compound; space group; system; theory; remark; result
single Co atom adsorbed on a pseudomorphic Ag bilayer on Ru(0001); -; -; RPBE; "not checked against measurements; a lower site was missed; the search for paths was incomplete; a lower site may have been missed; the adatom is metastable, as it's lower once it enters or rearranges the surface; it may sink or react before it hops; the adatom is partly embedded, or the surface buckles under it; the added element's arrangement is assumed"; adatom migration barrier for hopping in the most favourable direction 0.165 eV
transition state of the gas-phase silylation Rh(hfac)(CO)2 + SiHCl3 → Rh(SiCl3)(CO)2 + Hhfac; -; "singlet path, step 1 of 2; Hhfac: hexafluoroacetylacetone (enol), hfac: hexafluoroacetylacetonate"; ωB97X-D3(BJ); -; "separation of the hydrogen and oxygen atoms between which the reaction forms a bond 2.61 angstrom; Mayer bond order (MBO) of the H–O bond created during the reaction 0.00"
Nb in place of one Ti atom 0.6 Å below the Si/Ti-terminated C54-TiSi2(131) surface; -; axes a < b < c; BEEF-vdW on rescaled rev-vdW-DF2 geometries; the same calculation in rev-vdW-DF2 missed its lab check on pure metals; "formation energy of substitutional Nb on the Ti site (referenced to the elemental solids) 0.08 eV; E_seg (vs. equivalent site 4.6 Å deep, negative when this site is preferred) 0.11 eV"
the first transition state in the aqueous cleavage of the Ti-N bond of Ti(OH)3-NHTi(OH)3 (a cluster model of the oxidised surface of a nitride of Ti) by NH2OH (by its O); -; "3 further explicit waters, etchant at 1 mol/L, a path on which the metal first binds the new group; at this point: Ti-O forms and H transfer"; B3LYP-D4/C-PCM; -; "Ti(central)–N(leaving) bond length 2.218 angstrom; magnitude of the imaginary wavenumber 622 1/cm; incipient Ti–O bond length 2.591 angstrom; entering group–reaction centre–leaving group angle 86 degrees"
the reaction CH3CHCH* → CH2CHCH* + H* on Al-terminated NiAl(100); -; -; RPBE//rev-vdW-DF2; not checked against measurements; reaction energy at infinite separation of the adsorbed species -0.34 eV
interstitial H near the HfSiO4/Si(001) interface; -; interface 1: HfSiO4/top Si(001) face, depth into amorphous HfSiO4: 0.2 Å, bonded neighbors: 1 Si (charge +1), 1 Si (charge -1); DFT-HSE06; "one site in one model; its depth differs with its charge"; "total spin magnetic moment (q = -1) 0.00 μB; length of the shortest bond formed by the H atom, with Si, charge state -1 1.507 angstrom; intrinsic atomic orbital charge, H atom, q = -1 -0.18 e"
a single Co adatom on one layer of pseudomorphic Ru on Mo(110); -; -; transition-state theory on RPBE; "not checked against measurements; the adatom is partly embedded, or the surface buckles under it; probably depends on the cell's size; the added element's arrangement is assumed; the prefactor is assumed, and may be tenfold off"; "rate per path of the adatom exchange mechanism with a surface-layer atom at 25 °C 2000 s⁻¹; rate per path of the adatom exchange mechanism with a surface-layer atom at 100 °C 210000 s⁻¹; rate per path of the adatom exchange mechanism with a surface-layer atom at 250 °C 4.3e+07 s⁻¹; rate per path of the adatom exchange mechanism with a surface-layer atom at 400 °C 8.8e+08 s⁻¹"
reaction of [Mn(C2H4NO2)(H2O)4]⁺ with C2H4NO2⁻ in water yielding dissolved [Mn(C2H4NO2)2(H2O)2] plus 2 H2O; -; ligand, in any protonation state: glycinate; LC-ωPBE-D3(BJ)/SMD//B3LYP-D4 with no outer waters; "the same calculation in ωB97M-V/SMD missed its lab check; the method's mean absolute error on like measurements is 10.4 log units"; log K for binding at 25 °C 9.9
the transition state of the gas-phase ligand exchange Co(EtCp)2 + AlH3 → CoH(EtCp) + AlH2(EtCp); -; doublet path, step 1 of 2; ωB97X-D3(BJ); -; "magnitude of the imaginary wavenumber 304 1/cm; Co–Al distance for the extra bond between the two reactants 2.87 angstrom; Mayer bond order of the extra cobalt–aluminum bond connecting the two reactant fragments 0.16; Σq_Hirshfeld (atoms of reactant 1) 0.27 e; net unpaired spin population on the atoms from the first reactant 0.99"
a-Ga-Zn-O (cation ratio Ga:Zn = 1:1); -; "O atom (bonded to 2 Ga and 2 Zn; to 2 Ga and 1 Zn without the defect; 3.65 Å from the defect) at an O vacancy (charge +2; the missing O was bonded to 1 Ga and 3 Zn; nearest metals Ga at 2.2 Å, Zn at 2.7 Å, Zn at 2.8 Å, Zn at 2.8 Å and Zn at 3.1 Å)"; DFT-r2SCAN; "such values missed their lab check; a learned potential made the glass; includes a lasting rearrangement of the glass"; "electric quadrupole coupling constant C_Q of the O-17 nucleus 2.44 MHz; EFG asymmetry parameter η 0.82"
wurtzite AlN; P63mc; Be on Al's site next to Mg on Al's site, charge 0, spin 1, about C1 symmetry; DD-PBE0 on HSE06 geometries; -; "total aluminum spin population 0.01 electrons; total beryllium spin population 0.01 electrons; total magnesium spin population 0.03 electrons; total nitrogen spin population 1.95 electrons"
intermediate of the gas-phase silylation Rh(acac)(cod) + SiHCl3 → Rh(SiCl3)(cod) + Hacac; -; "singlet, whose only reacting bonds are the old Rh-O and the new Rh-Si; Hacac: acetylacetone (enol), acac: acetylacetonate, cod: 1,5-cyclooctadiene"; ωB97X-D3(BJ); -; "separation of the hydrogen and oxygen atoms between which the reaction forms a bond 2.60 angstrom; Mayer bond order (MBO) of the H–O bond created during the reaction 0.00"
a-In-Zn-O (cation ratio In:Zn = 1:5); -; "Zn atom (bonded to 4 O; 2.54 Å from the defect) at an O vacancy holding two H (charge +2; as one H on metal and a hydroxyl; the missing O was bonded to 4 Zn; nearest metals Zn at 1.7 Å, Zn at 2.0 Å, Zn at 2.2 Å, Zn at 2.6 Å and In at 3.1 Å)"; HSE06 on r2SCAN geometries; "such values missed their lab check; a learned potential made the glass; includes a lasting rearrangement of the glass; the sign means little, as η is near 1"; ⁶⁷Zn quadrupolar coupling constant C_Q -24.9 MHz
diffusion of the pair of substitutional W and a vacancy on Rh sites along the Σ3 (112)[1-10] symmetric tilt grain boundary in CsCl-type RhAl; -; -; DFT-PBEsol; not checked against measurements; E_seg relative to the same defect in bulk RhAl (negative = bound) -0.70 eV
pristine p(2×2)-reconstructed Ge(100) with buckled dimers; -; C atom (bonded to H and 2 C, and to Ge of the surface) of intact adsorbed pyrrole, adsorbate coverage of 0.78 per nm²; HSE06 ΔSCF on r2SCAN+rVV10 geometries; not checked against measurements; core-level C 1s binding-energy shift (relative to C bonded to H and 2 C in gaseous pyrrole) -0.07 eV
a single Ge adatom on bare MgO(100); -; -; r2SCAN+rVV10; -; "distance to the closest O atom at the transition state for the easiest surface hop 2.19 angstrom; h_TS of the easiest hop (zero at the clean surface's outermost atom) 1.89 angstrom; QTAIM (Bader) charge at the saddle point of the lowest-barrier hop -0.20 e; magnitude of the adatom's Hirshfeld magnetic moment (spin only) at the easiest hop's transition state 0.00 μB"
clean (0001) surface of β-Si3N4; -; "surface Si atom (bonded to 3 N, and to N of the adsorbate; 0.3 Å below the adsorbate-free surface's top heavy atom) beside reacted SiMe3(NHSiMe3) (split into C5H16NSi2 (on N and Si) and CH3 (on Si)), adsorbate coverage of 0.67 per nm²"; HSE06 ΔSCF on r2SCAN+rVV10 geometries; "its lab check passed, but had no case like this; the surface is metastable, as it has a lower form; other products may be lower"; "Si 2p3/2 BE (vs. E_vac of the adsorbate-free surface, one-point calibration to experiment) 106.91 eV; XPS chemical shift of Si 2p3/2 from the substrate component 0.09 eV"
reaction Rh(hfac)(CO)2* → Rh(CO)2* + hfac* on Rh(211) precovered with 1.1 hfac per nm²; -; 1.78 nm² cell, hfac: hexafluoroacetylacetonate; r2SCAN+rVV10//rev-vdW-DF2; "the same calculation in rev-vdW-DF2 missed its lab check on clean surfaces' barriers; DFT didn't follow the whole path; the slab's lower magnetic state isn't used; it binds differently on the clean surface; the clean surface's value is doubtful"; transition-state destabilisation relative to the clean surface, both energies referenced to the gas (positive = less stable) 1.59 eV
polar Pca2₁ Hf0.5Zr0.5O2 with cation-site fractions of 6.25% Sr and 12.5% Ta; -; cell relaxed to zero stress, single Hf13Zr13Ta4Sr2O64 SQS, lowest-energy polarization inversion path found with no imposed uniformity, 32 f.u.; DFT-PBEsol; not checked against measurements; ΔE_sw (switching barrier) 26.3 meV per formula unit
CdTe; F-43m; shear plane (110), shear direction [1-10], remaining stresses zero; DFT-r2SCAN; past the first instability in r2SCAN; "minimum phonon frequency over q-points commensurate with a small supercell at a shear strain of 49% (excluding acoustic modes at Γ, imaginary given as negative) -0.44 THz; minimum phonon frequency over q-points commensurate with a small supercell at a shear strain of 56% (excluding acoustic modes at Γ, imaginary given as negative) -1.15 THz"
polar Pca2₁ HfO2 with cation-site fractions of 6.25% Y and 3.12% Mo; -; zero stress, single Hf29Y2MoO64 SQS, homogeneous polarization switching via the tetragonal phase; r2SCAN+rVV10; -; "average anion displacement during polarization switching, measured against the cations 0.567 angstrom; effective anion charge averaged over the switching path -1.95 e"
surface reaction SiHCl3* → SiHCl2* + Cl* on silicon-terminated TaSi2(10-12) precovered with 7.9 CH3/nm²; -; supercell area of 1.53 nm²; r2SCAN+rVV10//rev-vdW-DF2; "not checked against measurements; the surface itself rearranges; the layer rearranges into a higher form than its reference, and a lower one may exist; an adsorbed state may be short-lived; the layer has a lower arrangement that the search missed"; reaction energy at infinite separation of the adsorbed species -0.34 eV
Sn4Ni3; C2/m; Ni3Sn4-type structure, axes b < c < a, β = 105°, in shear on (001) along [010], other stresses relaxed; DFT-r2SCAN; -; interatomic distance of the Ni-Ni neighbours stretched most by the load at 21% strain in shear 3.867 angstrom
ZnO (space group P6_3mc) doped with 5.9×10²⁰ cm⁻³ of H replacing 1.39% of the O atoms; -; neutral dopants in a periodic supercell, undoped r2SCAN lattice parameters, without SOC; TASK on r2SCAN geometries; not checked against measurements; "relative band velocity at E_F (doped/undoped, with the dopant-array band-folding correction) 0.92; unfolded spectral weight at the Fermi wave vector k_F 93 %; H character of the band at the Fermi surface 0.5 %; wavefunction weight of the undoped band on the replaced atom at k_F 0.7 %"
gas-phase protolytic ligand exchange between TaF5 and CH3C(O)OH forming Ta(CH3C(O)O)F4 and HF; -; -; ωB97M-V//ωB97X-D3(BJ); this method missed its lab check on transition metals' reaction enthalpies; "molar reaction enthalpy Δ_rH at T = 298 K -18.1 kJ mol⁻¹; Gibbs free energy of the products relative to the reactants at 100 °C and 1 bar -6.6 kJ mol⁻¹; Gibbs free energy of the products relative to the reactants at 200 °C and 1 bar -3.4 kJ mol⁻¹; Gibbs free energy of the products relative to the reactants at 300 °C and 1 bar -0.3 kJ mol⁻¹; Gibbs free energy of the products relative to the reactants at 400 °C and 1 bar 2.7 kJ mol⁻¹"
rutile SnO2; P42/mnm; point defect Mo_Sn, ground-state structure at each charge state q; DFT-HSE06; "the supercell may bias an open shell's anisotropy; not checked against measurements"; "dE_f/dε_∥ ((001) biaxial strain, tension positive, charge state +1, E_F = E_VBM) 93 meV/%; strain coefficient of the formation energy for uniaxial stress along [100], tension positive, charge state q = +1, E_F = VBM 19 meV/%"
the gas-phase addition RuOF4 + HI → Ru(OH)F4I; -; -; PBE0-D3(BJ)//ωB97X-D3(BJ); "not checked against measurements; spin-contaminated"; singlet TS enthalpy relative to isolated reactants (T = 298 K) 104.2 kJ mol⁻¹
La2Si2O7 glass; -; reaction Si-O + HBr → Si-Br + H-O of one molecule with one Si-O bond, at one 1.61 Å bond chosen for a low-energy saddle point, where the Si under attack has 4 O neighbours and the leaving O has 1 Si and 2 La, its other bonds lying at 97° and 113° to this one; r2SCAN on r2SCAN+rVV10 geometries; "the same calculation in r2SCAN+rVV10 missed its lab check on reaction energies; a learned potential made the glass; other bonds change too; the search is unsure in glasses with a metal; the molecule splits at another bond first; the attacked bond doesn't fully break"; energy of the product minus that of the free molecule plus the empty glass 0.65 eV
MoC; P-6m2; Cr migration by the vacancy mechanism, on Mo's site, paired with a vacancy of Mo; PBEsol on r2SCAN geometries; -; magnetic moment of Cr at the transition state 0 μB
H-covered Si(111) with one adatom bound to each topmost Si; -; "etch step (*Si)SiBr3 + HBr(g) → *SiH + SiBr4(g) (HBr breaking the last Si-Si back bond; once the site has reacted with 2 HBr), cell area 1.15 nm²"; r2SCAN+rVV10; this method missed its lab check on barriers; "E_a (from the adsorbed state) 1.31 eV; TS energy relative to isolated reactants 1.10 eV; overall activation barrier including desorption (largest uphill energy difference from any state to a later one) 1.31 eV"
the reaction MoOCl4* → MoOCl3* + Cl* on Si-terminated tetragonal MoSi2(112) precovered with 6.5 Cl per nm²; -; 1.24 nm² cell; rev-vdW-DF2; "this method missed its lab check on clean surfaces' barriers; the saddle has no imaginary mode on a rigid slab; the surface itself rearranges; the layer rearranges into a higher form than its reference, and a lower one may exist; may include a further rebuilding of the surface; it binds differently on the clean surface"; transition-state destabilisation relative to the clean surface, both energies referenced to the gas (positive = less stable) 2.24 eV
one adsorbed iron atom at a step with a triangular microfacet (B type) on the (0001) surface of zinc; -; -; r2SCAN+rVV10; "this method missed its lab check on metal adatoms; a lower site may have been missed; probably depends on the cell's size; one such structure, met by chance"; free-atom-referenced adsorption energy once the atom has entered or restructured the surface -3.618 eV